According to DFT (r2SCAN), a Ga atom (bonded to 4 O; 3.93 Å from the defect) at interstitial H (charge -1; as a hydroxyl; nearest metals Zn at 2.3 Å, Ga at 2.3 Å, In at 2.5 Å, Ga at 2.8 Å and In at 2.8 Å) in a-InGaZnO4 (cooling rate 3 K/ps) (remark: such values missed their lab check; a learned potential made the glass; it may ionize in a larger cell; metals trap two of the electrons, and in HSE06 such forms are almost never as stable as charge +1) has a gallium-71 quadrupolar coupling C_Q of -12.1 MHz and an asymmetry parameter η of the electric field gradient tensor of 0.39.